Simulation summary

Tl4Al3Si3O12F in P-43n, (110) surface / r2SCAN meta-GGA / ionization energy: 5.3 eV
Be2(BO3)F in R32, (0001) surface / r2SCAN meta-GGA / ionization energy: 9.0 eV
Hf2Pb3S7 in Pnma, (010) facet / r2SCAN+rVV10 / ionization energy: 5.3 eV
SrCa3Cl8 in Pm-3m, (111) surface / r2SCAN meta-GGA / ionization energy: 7.6 eV
VTaNiO6 in C2/m, (100) facet / r2SCAN meta-GGA / ionization energy: 8.0 eV
Sb2TeSe2 in Pnma, (100) facet / r2SCAN+D4 / ionization energy: 5.2 eV
AgSi2As3 in Cmc2_1, (100) facet / r2SCAN meta-GGA / ionization energy: 5.2 eV
ordered Cd0.5Zn0.5S in Pna2_1, (120) facet / r2SCAN+rVV10 / ionization energy: 6.2 eV
Sc2GeS5 in P-1, (010) facet / r2SCAN meta-GGA / ionization energy: 6.3 eV
InSb3O6 in P2_1, (001) facet / r2SCAN+rVV10 / ionization energy: 5.8 eV
Cs2NiTe2 in Pnnm, (100) surface, no spin / r2SCAN+rVV10 / ionization energy: 2.8 eV
chalcopyrite MgGeP2, (110) facet / r2SCAN meta-GGA / ionization energy: 5.7 eV
SnGeO4 in Cmmm, (010) surface / r2SCAN meta-GGA / ionization energy: 7.6 eV
BeZn2Te3 in Cc, (010) facet / r2SCAN meta-GGA / ionization energy: 5.5 eV
Na2Cd3SnO6 in P3112, (11-24) surface / r2SCAN meta-GGA / ionization energy: 5.1 eV
AgGe2Br5 in C2/m, (100) surface / r2SCAN+rVV10 / ionization energy: 6.3 eV
AlFeNaH6 in P312, (0001) facet, no spin / r2SCAN+rVV10 / ionization energy: 2.5 eV
Ti2CdO5 in Cmcm, (021) facet / r2SCAN meta-GGA / ionization energy: 6.5 eV
AsOCl in P2_12_12_1, (101) facet / r2SCAN+rVV10 / ionization energy: 7.1 eV
Sr4SiAs4 in P-43n, (110) surface / r2SCAN+rVV10 / ionization energy: 3.1 eV
Ge2Te3 in P-31m, (0001) facet / r2SCAN+rVV10 / ionization energy: 5.5 eV
cristobalite-like BPO4, (100) facet / r2SCAN+rVV10 / ionization energy: 9.2 eV
GeNBr in Pca2_1, (010) facet / r2SCAN meta-GGA / ionization energy: 7.1 eV
VNiNaO4 in R-3, (0001) facet / r2SCAN meta-GGA / ionization energy: 5.2 eV